Simulation summary

Ca3BN3 (P4/mmm) was studied in HSE06 + spin-orbit coupling, where its undoped conductivity over relaxation time (a, 900 K) equals 0.0024 ×10¹⁸ per Ω m s and its undoped conductivity over relaxation time (c, 900 K) equals 0.0018 ×10¹⁸ per Ω m s. Within r2SCAN + spin-orbit coupling, CuLa3SiSe7 (P6_3) is found to have a undoped conductivity over relaxation time (a, 900 K) of 0.00013 ×10¹⁸ per Ω m s and a undoped conductivity over relaxation time (c, 900 K) of 0.00019 ×10¹⁸ per Ω m s. Ca3Cu2Zn2As4 (P-3m1) was studied in r2SCAN + spin-orbit coupling (remark: The undoped crystal's own electrons and holes change the coefficient by 10 μV/K or more up to 10¹⁸ per cm³ at 300 K, up to 10¹⁹ at 600 K and up to 10²⁰ at 900 K, and the second set's often at heavier doping and lower temperature too. Those values hang on the gap, and on giving electrons and holes the same relaxation time. r2SCAN usually makes a gap too narrow. HSE06 gives these bands a gap of 0.61 eV), where its undoped conductivity over relaxation time (a, 300 K) equals 0.085 ×10¹⁸ per Ω m s, its undoped conductivity over relaxation time (a, 600 K) equals 1.3 ×10¹⁸ per Ω m s, its undoped conductivity over relaxation time (a, 900 K) equals 4.3 ×10¹⁸ per Ω m s, its undoped conductivity over relaxation time (c, 300 K) equals 0.0044 ×10¹⁸ per Ω m s, its undoped conductivity over relaxation time (c, 600 K) equals 0.11 ×10¹⁸ per Ω m s and its undoped conductivity over relaxation time (c, 900 K) equals 0.39 ×10¹⁸ per Ω m s. Within HSE06 + spin-orbit coupling, SrP3 (C2/m) is found to have a undoped conductivity over relaxation time (third, 300 K) of 0.0013 ×10¹⁸ per Ω m s, a undoped conductivity over relaxation time (third, 600 K) of 0.086 ×10¹⁸ per Ω m s and a undoped conductivity over relaxation time (third, 900 K) of 0.46 ×10¹⁸ per Ω m s. chalcopyrite InLiTe2 was studied in r2SCAN + spin-orbit coupling, where its undoped conductivity over relaxation time (900 K) equals 0.00011 ×10¹⁸ per Ω m s. BiCoTi (F-43m) was studied in r2SCAN + spin-orbit coupling (remark: The undoped crystal's own electrons and holes change the coefficient by 10 μV/K or more up to 10¹⁹ per cm³ at 900 K, and the second set's often at heavier doping and lower temperature too. Those values hang on the gap, and on giving electrons and holes the same relaxation time. HSE06 gives these bands a gap of 1.10 eV), where its undoped conductivity over relaxation time (600 K) equals 0.0013 ×10¹⁸ per Ω m s and its undoped conductivity over relaxation time (900 K) equals 0.061 ×10¹⁸ per Ω m s. Within HSE06 + spin-orbit coupling, CaSn4Se5 (Immm) is found to have a undoped conductivity over relaxation time (a, 300 K) of 0.010 ×10¹⁸ per Ω m s, a undoped conductivity over relaxation time (a, 600 K) of 0.32 ×10¹⁸ per Ω m s, a undoped conductivity over relaxation time (a, 900 K) of 1.4 ×10¹⁸ per Ω m s, a undoped conductivity over relaxation time (b, 300 K) of 0.027 ×10¹⁸ per Ω m s, a undoped conductivity over relaxation time (b, 600 K) of 0.73 ×10¹⁸ per Ω m s and a undoped conductivity over relaxation time (b, 900 K) of 2.9 ×10¹⁸ per Ω m s. GaMgTm (P-62m) was studied in HSE, where its undoped conductivity over relaxation time (a, 300 K) equals 49 ×10¹⁸ per Ω m s, its undoped conductivity over relaxation time (a, 600 K) equals 51 ×10¹⁸ per Ω m s, its undoped conductivity over relaxation time (a, 900 K) equals 53 ×10¹⁸ per Ω m s, its undoped conductivity over relaxation time (c, 300 K) equals 120 ×10¹⁸ per Ω m s, its undoped conductivity over relaxation time (c, 600 K) equals 120 ×10¹⁸ per Ω m s and its undoped conductivity over relaxation time (c, 900 K) equals 120 ×10¹⁸ per Ω m s. Ba5Sb2OSe (P4/mmm) was studied in r2SCAN + spin-orbit coupling (remark: The undoped crystal's own electrons and holes change the coefficient by 10 μV/K or more up to 10¹⁸ per cm³ at 900 K, and the second set's often at heavier doping and lower temperature too. Those values hang on the gap, and on giving electrons and holes the same relaxation time. r2SCAN usually makes a gap too narrow. HSE06 gives these bands a gap of 0.94 eV), where its undoped conductivity over relaxation time (600 K) equals 0.0029 ×10¹⁸ per Ω m s and its undoped conductivity over relaxation time (900 K) equals 0.051 ×10¹⁸ per Ω m s. chalcopyrite GaCuSe2 (I-42d) was studied in HSE06 + spin-orbit coupling, where its undoped conductivity over relaxation time (900 K) equals 0.0015 ×10¹⁸ per Ω m s. SnLa3O6 (Cmc2_1) was studied in r2SCAN + spin-orbit coupling (remark: The undoped crystal's own electrons and holes change the coefficient by 10 μV/K or more up to 10²⁰ per cm³ at 300 K, up to 10²⁰ at 600 K and up to 10²¹ at 900 K, and the second set's often at heavier doping and lower temperature too. Those values, of which some even have their sign reversed, hang on the gap, and on giving electrons and holes the same relaxation time. r2SCAN can close a real gap. HSE06 gives these bands no gap), where its undoped conductivity over relaxation time (a, 300 K) equals 0.73 ×10¹⁸ per Ω m s, its undoped conductivity over relaxation time (a, 600 K) equals 0.43 ×10¹⁸ per Ω m s, its undoped conductivity over relaxation time (a, 900 K) equals 0.32 ×10¹⁸ per Ω m s, its undoped conductivity over relaxation time (b, 300 K) equals 1.5 ×10¹⁸ per Ω m s, its undoped conductivity over relaxation time (b, 600 K) equals 0.95 ×10¹⁸ per Ω m s and its undoped conductivity over relaxation time (b, 900 K) equals 0.71 ×10¹⁸ per Ω m s. Sb2OTe2 (C2/m) was studied in r2SCAN + spin-orbit coupling (remark: The undoped crystal's own electrons and holes change the coefficient by 10 μV/K or more up to 10¹⁹ per cm³ at 300 K, up to 10²⁰ at 600 K and up to 10²⁰ at 900 K, and the second set's often at heavier doping and lower temperature too. Those values, of which some even have their sign reversed, hang on the gap, and on giving electrons and holes the same relaxation time. r2SCAN usually makes a gap too narrow. HSE06 gives these bands a gap of 0.35 eV), where its undoped conductivity over relaxation time (best conducting, 300 K) equals 0.36 ×10¹⁸ per Ω m s, its undoped conductivity over relaxation time (best conducting, 600 K) equals 5.6 ×10¹⁸ per Ω m s, its undoped conductivity over relaxation time (best conducting, 900 K) equals 16 ×10¹⁸ per Ω m s, its undoped conductivity over relaxation time (second, 300 K) equals 0.13 ×10¹⁸ per Ω m s, its undoped conductivity over relaxation time (second, 600 K) equals 1.7 ×10¹⁸ per Ω m s and its undoped conductivity over relaxation time (second, 900 K) equals 4.0 ×10¹⁸ per Ω m s. Within HSE06 + spin-orbit coupling, Bi4PbTe7 (P-3m1) is found to have a undoped conductivity over relaxation time (a, 300 K) of 0.41 ×10¹⁸ per Ω m s, a undoped conductivity over relaxation time (a, 600 K) of 2.7 ×10¹⁸ per Ω m s and a undoped conductivity over relaxation time (a, 900 K) of 6.0 ×10¹⁸ per Ω m s. InAgTeSe (Cc) was studied in r2SCAN + spin-orbit coupling (remark: The undoped crystal's own electrons and holes change the coefficient by 10 μV/K or more up to 10¹⁸ per cm³ at 600 K and up to 10¹⁹ at 900 K, and the second set's often at heavier doping and lower temperature too. Those values, of which some even have their sign reversed, hang on the gap, and on giving electrons and holes the same relaxation time. r2SCAN usually makes a gap too narrow. HSE06 gives these bands a gap of 0.81 eV), where its undoped conductivity over relaxation time (best conducting, 300 K) equals 0.00063 ×10¹⁸ per Ω m s, its undoped conductivity over relaxation time (best conducting, 600 K) equals 0.075 ×10¹⁸ per Ω m s, its undoped conductivity over relaxation time (best conducting, 900 K) equals 0.46 ×10¹⁸ per Ω m s, its undoped conductivity over relaxation time (second, 300 K) equals 0.00048 ×10¹⁸ per Ω m s, its undoped conductivity over relaxation time (second, 600 K) equals 0.062 ×10¹⁸ per Ω m s and its undoped conductivity over relaxation time (second, 900 K) equals 0.40 ×10¹⁸ per Ω m s. InAuLi2 (F-43m) was studied in HSE06 + spin-orbit coupling, where its undoped conductivity over relaxation time (300 K) equals 1200 ×10¹⁸ per Ω m s, its undoped conductivity over relaxation time (600 K) equals 1200 ×10¹⁸ per Ω m s and its undoped conductivity over relaxation time (900 K) equals 1200 ×10¹⁸ per Ω m s. Within HSE06 + spin-orbit coupling, AgCuInGaTe4 (I-4) is found to have a undoped conductivity over relaxation time (a, 600 K) of 0.00040 ×10¹⁸ per Ω m s, a undoped conductivity over relaxation time (a, 900 K) of 0.014 ×10¹⁸ per Ω m s, a undoped conductivity over relaxation time (c, 600 K) of 0.00039 ×10¹⁸ per Ω m s and a undoped conductivity over relaxation time (c, 900 K) of 0.013 ×10¹⁸ per Ω m s. Sb2SiTe4 (R-3m) was studied in r2SCAN + spin-orbit coupling (remark: The undoped crystal's own electrons and holes change the coefficient by 10 μV/K or more up to 10¹⁸ per cm³ at 300 K, up to 10¹⁹ at 600 K and up to 10²⁰ at 900 K, and the second set's often at heavier doping and lower temperature too. Those values hang on the gap, and on giving electrons and holes the same relaxation time. r2SCAN usually makes a gap too narrow. HSE06 gives these bands a gap of 0.13 eV), where its undoped conductivity over relaxation time (a, 300 K) equals 0.70 ×10¹⁸ per Ω m s, its undoped conductivity over relaxation time (a, 600 K) equals 4.1 ×10¹⁸ per Ω m s, its undoped conductivity over relaxation time (a, 900 K) equals 11 ×10¹⁸ per Ω m s, its undoped conductivity over relaxation time (c, 300 K) equals 0.14 ×10¹⁸ per Ω m s, its undoped conductivity over relaxation time (c, 600 K) equals 1.5 ×10¹⁸ per Ω m s and its undoped conductivity over relaxation time (c, 900 K) equals 4.7 ×10¹⁸ per Ω m s. Within r2SCAN + spin-orbit coupling, Zn4O3S (I-42m) is found to have a undoped conductivity over relaxation time (a, 900 K) of 0.0030 ×10¹⁸ per Ω m s and a undoped conductivity over relaxation time (c, 900 K) of 0.0033 ×10¹⁸ per Ω m s. Within HSE06 + spin-orbit coupling, TaSe3 (P2_1/m) is found to have a undoped conductivity over relaxation time (third, 300 K) of 1.1 ×10¹⁸ per Ω m s, a undoped conductivity over relaxation time (third, 600 K) of 3.1 ×10¹⁸ per Ω m s and a undoped conductivity over relaxation time (third, 900 K) of 5.0 ×10¹⁸ per Ω m s. Within HSE06 + spin-orbit coupling, Bi2Ba4O (P2_1/m) is found to have a undoped conductivity over relaxation time (best conducting, 300 K) of 7.9e-06 ×10¹⁸ per Ω m s, a undoped conductivity over relaxation time (best conducting, 600 K) of 0.0083 ×10¹⁸ per Ω m s, a undoped conductivity over relaxation time (best conducting, 900 K) of 0.11 ×10¹⁸ per Ω m s, a undoped conductivity over relaxation time (second, 300 K) of 6.1e-06 ×10¹⁸ per Ω m s, a undoped conductivity over relaxation time (second, 600 K) of 0.0065 ×10¹⁸ per Ω m s and a undoped conductivity over relaxation time (second, 900 K) of 0.082 ×10¹⁸ per Ω m s. ZnCdSe2 (Cm) was studied in HSE06 + spin-orbit coupling, where its undoped conductivity over relaxation time (best conducting, 900 K) equals 7.9e-05 ×10¹⁸ per Ω m s, its undoped conductivity over relaxation time (second, 900 K) equals 7.7e-05 ×10¹⁸ per Ω m s and its undoped conductivity over relaxation time (third, 900 K) equals 7.5e-05 ×10¹⁸ per Ω m s. AgInP2Se6 (P-31c) was studied in r2SCAN + spin-orbit coupling (remark: The undoped crystal's own electrons and holes change the coefficient by 10 μV/K or more up to 10¹⁹ per cm³ at 900 K, and the second set's often at heavier doping and lower temperature too. Those values hang on the gap, and on giving electrons and holes the same relaxation time. r2SCAN usually makes a gap too narrow. HSE06 gives these bands a gap of 1.42 eV), where its undoped conductivity over relaxation time (a, 600 K) equals 0.0012 ×10¹⁸ per Ω m s, its undoped conductivity over relaxation time (a, 900 K) equals 0.044 ×10¹⁸ per Ω m s, its undoped conductivity over relaxation time (c, 600 K) equals 0.00071 ×10¹⁸ per Ω m s and its undoped conductivity over relaxation time (c, 900 K) equals 0.026 ×10¹⁸ per Ω m s. BiLa3O3 (C2/m) was studied in r2SCAN + spin-orbit coupling (remark: The undoped crystal's own electrons and holes change the coefficient by 10 μV/K or more up to 10¹⁸ per cm³ at 600 K and up to 10¹⁹ at 900 K, and the second set's often at heavier doping and lower temperature too. Those values hang on the gap, and on giving electrons and holes the same relaxation time. r2SCAN usually makes a gap too narrow. HSE06 gives these bands a gap of 0.89 eV), where its undoped conductivity over relaxation time (best conducting, 600 K) equals 0.054 ×10¹⁸ per Ω m s, its undoped conductivity over relaxation time (best conducting, 900 K) equals 0.97 ×10¹⁸ per Ω m s, its undoped conductivity over relaxation time (second, 600 K) equals 0.0067 ×10¹⁸ per Ω m s, its undoped conductivity over relaxation time (second, 900 K) equals 0.085 ×10¹⁸ per Ω m s, its undoped conductivity over relaxation time (third, 600 K) equals 0.0047 ×10¹⁸ per Ω m s and its undoped conductivity over relaxation time (third, 900 K) equals 0.064 ×10¹⁸ per Ω m s. CrB-type NbB (Cmcm) was studied in HSE06 + spin-orbit coupling, where its undoped conductivity over relaxation time (c, 300 K) equals 560 ×10¹⁸ per Ω m s, its undoped conductivity over relaxation time (c, 600 K) equals 550 ×10¹⁸ per Ω m s and its undoped conductivity over relaxation time (c, 900 K) equals 540 ×10¹⁸ per Ω m s.